First-principles data

HSE06 hybrid DFT predicts that a neutral indium vacancy (site 1 of 4) in orthorhombic Ga2In4PAs5 (space group No. 25) (vs. pure elements, 24 atoms/cell) (remark: doubtful: it includes the strain energy of another functional's geometry) has a formation energy of 4.24 eV.
optB88-vdW predicts that Ge substituting for Ti (site 2 of 2) in D024 TiPt3 (space group P63/mmc) (1 in 12) (remark: doubtful: it includes the strain energy of another functional's geometry) has a substitutional energy of 2.69 eV.